When Be2(BO3)(OH) [Pbca] is calculated with DFT-r2SCAN, the vibrational free energy at 50 K is 146 meV/atom, the vibrational free energy at 100 K is 146 meV/atom, the vibrational free energy at 200 K is 143 meV/atom, the vibrational free energy at 298 K is 136 meV/atom, the vibrational free energy at 600 K is 91 meV/atom and the vibrational free energy at 1000 K is -14 meV/atom.

We ran r²SCAN+U on Na2TiCl4 [Pbam] and found that its vibrational free energy at 50 K is 29 meV/atom, its vibrational free energy at 100 K is 25 meV/atom, its vibrational free energy at 200 K is 5 meV/atom, its vibrational free energy at 298 K is -26 meV/atom, its vibrational free energy at 600 K is -165 meV/atom and its vibrational free energy at 1000 K is -408 meV/atom.

When CuNiV4O12 [C2] is calculated with r²SCAN+U, the vibrational free energy at 50 K is 74 meV/atom, the vibrational free energy at 100 K is 72 meV/atom, the vibrational free energy at 200 K is 62 meV/atom, the vibrational free energy at 298 K is 45 meV/atom, the vibrational free energy at 600 K is -42 meV/atom and the vibrational free energy at 1000 K is -211 meV/atom.

When Ba2ZnSi2O7 [C2/c] is calculated with DFT-r2SCAN, the vibrational free energy at 50 K is 75 meV/atom, the vibrational free energy at 100 K is 72 meV/atom, the vibrational free energy at 200 K is 62 meV/atom, the vibrational free energy at 298 K is 43 meV/atom, the vibrational free energy at 600 K is -46 meV/atom and the vibrational free energy at 1000 K is -219 meV/atom.

We ran DFT-r2SCAN on melilite-type Nd2Be2SiO7 and found that its vibrational free energy at 50 K is 86 meV/atom, its vibrational free energy at 100 K is 85 meV/atom, its vibrational free energy at 200 K is 79 meV/atom, its vibrational free energy at 298 K is 67 meV/atom, its vibrational free energy at 600 K is -4 meV/atom and its vibrational free energy at 1000 K is -149 meV/atom.

We ran DFT-r2SCAN on KHTeOF4 [P21] and found that its vibrational free energy at 50 K is 79 meV/atom, its vibrational free energy at 100 K is 75 meV/atom, its vibrational free energy at 200 K is 59 meV/atom, its vibrational free energy at 298 K is 35 meV/atom, its vibrational free energy at 600 K is -76 meV/atom and its vibrational free energy at 1000 K is -276 meV/atom.

We ran r²SCAN+rVV10 on MgMn3Te4 [P-4m2] and found that its vibrational free energy at 50 K is 24 meV/atom, its vibrational free energy at 100 K is 17 meV/atom, its vibrational free energy at 200 K is -10 meV/atom, its vibrational free energy at 298 K is -48 meV/atom, its vibrational free energy at 600 K is -208 meV/atom and its vibrational free energy at 1000 K is -479 meV/atom.

When MnGa2 [P4/mmm] is calculated with DFT-r2SCAN, the vibrational free energy at 50 K is 32 meV/atom, the vibrational free energy at 100 K is 29 meV/atom, the vibrational free energy at 200 K is 11 meV/atom, the vibrational free energy at 298 K is -18 meV/atom, the vibrational free energy at 600 K is -148 meV/atom and the vibrational free energy at 1000 K is -381 meV/atom.

When Ta4Fe2N [Fd-3m] is calculated with DFT-r2SCAN, the vibrational free energy at 50 K is 42 meV/atom, the vibrational free energy at 100 K is 39 meV/atom, the vibrational free energy at 200 K is 24 meV/atom, the vibrational free energy at 298 K is -1 meV/atom, the vibrational free energy at 600 K is -118 meV/atom and the vibrational free energy at 1000 K is -332 meV/atom.

When Y2Cu(SO4)2(TeO3)2 [P-1] is calculated with DFT-r2SCAN, the vibrational free energy at 50 K is 79 meV/atom, the vibrational free energy at 100 K is 77 meV/atom, the vibrational free energy at 200 K is 68 meV/atom, the vibrational free energy at 298 K is 51 meV/atom, the vibrational free energy at 600 K is -34 meV/atom and the vibrational free energy at 1000 K is -199 meV/atom.

When Na2ZrGe2O7 [P-1] is calculated with DFT-r2SCAN, the vibrational free energy at 50 K is 66 meV/atom, the vibrational free energy at 100 K is 65 meV/atom, the vibrational free energy at 200 K is 54 meV/atom, the vibrational free energy at 298 K is 36 meV/atom, the vibrational free energy at 600 K is -55 meV/atom and the vibrational free energy at 1000 K is -230 meV/atom.

When Ca122 (CaFe2As2) [I4/mmm] is calculated with DFT-r2SCAN, the vibrational free energy at 50 K is 30 meV/atom, the vibrational free energy at 100 K is 26 meV/atom, the vibrational free energy at 200 K is 7 meV/atom, the vibrational free energy at 298 K is -24 meV/atom, the vibrational free energy at 600 K is -160 meV/atom and the vibrational free energy at 1000 K is -400 meV/atom.

When strontium gallium tantalate (Sr2GaTaO6) [I4/m] is calculated with DFT-r2SCAN, the vibrational free energy at 50 K is 59 meV/atom, the vibrational free energy at 100 K is 57 meV/atom, the vibrational free energy at 200 K is 46 meV/atom, the vibrational free energy at 298 K is 27 meV/atom, the vibrational free energy at 600 K is -69 meV/atom and the vibrational free energy at 1000 K is -253 meV/atom.

We ran DFT-r2SCAN on iridium pernitride (IrN2) [P21/c] and found that its vibrational free energy at 50 K is 98 meV/atom, its vibrational free energy at 100 K is 98 meV/atom, its vibrational free energy at 200 K is 93 meV/atom, its vibrational free energy at 298 K is 83 meV/atom, its vibrational free energy at 600 K is 23 meV/atom and its vibrational free energy at 1000 K is -106 meV/atom.

When sodium zinc orthosilicate (Na2ZnSiO4) [Pna21] is calculated with DFT-r2SCAN, the vibrational free energy at 50 K is 71 meV/atom, the vibrational free energy at 100 K is 69 meV/atom, the vibrational free energy at 200 K is 59 meV/atom, the vibrational free energy at 298 K is 42 meV/atom, the vibrational free energy at 600 K is -47 meV/atom and the vibrational free energy at 1000 K is -218 meV/atom.

We ran r²SCAN+rVV10 on C10H6CaN4O4 [I41/amd] and found that its vibrational free energy at 50 K is 178 meV/atom, its vibrational free energy at 100 K is 176 meV/atom, its vibrational free energy at 200 K is 170 meV/atom, its vibrational free energy at 298 K is 159 meV/atom, its vibrational free energy at 600 K is 106 meV/atom and its vibrational free energy at 1000 K is -5 meV/atom.